DFT results

Q: What does PBEsol give for an Al_In center in ZnInGaO4 (IGZO) [R3m] (ordered cell, neutral defect) (remark: its small supercell probably lowers the symmetry)?
A: The distance from Al to O (the 2 nearest O) is 1.99 Å, the stretching force constant between Al and O (the 2 nearest O) is 1.5 eV/Å², the distance from Al to O (the 3rd to 5th nearest O) is 2.00 Å, the stretching force constant between Al and O (the 3rd to 5th nearest O) is 1.1 eV/Å², the distance from Al to O (the 6th nearest O) is 2.01 Å and the stretching force constant between Al and O (the 6th nearest O) is 0.6 eV/Å².